Computed values

Na11Nb4O16 (C2/m, #12) | HSE | theoretical direct band gap 0.29 eV
Tl2SrO2(0001) slab (R-3m, #166) | r²SCAN | ionization potential (IP) 5.18 eV